Simulation summary

crystal; space group; case; method; result
Sc2Y; R-3m; -; DFT (PBEsol); "a-axis lattice constant 3.348 Å; lattice parameter c 23.88 Å; ρ_calc 3.843 g/cm3; average distance from each atom to its closest neighbor 3.219 Å; shortest interatomic distance 3.156 Å"
SiGe; R3m; Ga substituting for Si (next to 1 Ge and 3 Si), under +0.5% of biaxial strain in the (0001) plane ({111} on the underlying cubic axes), 1 in 16; DFT (PBEsol); "a-axis lattice constant 7.875 Å; lattice parameter c 9.597 Å; change in average atomic volume 0.131 %"
TaMoS2Se2; P-6m2; arsenic atom occupying a sulfur lattice site (AsS), substitution level 1/8; PBE+D3(BJ); "a-axis lattice constant 3.295 Å; lattice parameter c 12.28 Å; ⟨dNN⟩ (dopant site, 3-fold coordination) 2.598 Å; change in average atomic volume 0.089 %"
AgSnSe2; R-3m; Cl substituting for Se, 1 in 14; DFT (PBE); "a-axis lattice constant 4.094 Å; lattice parameter c 19.70 Å; ⟨dNN⟩ (dopant site, 6-fold coordination) 2.985 Å; change in average atomic volume 0.975 %"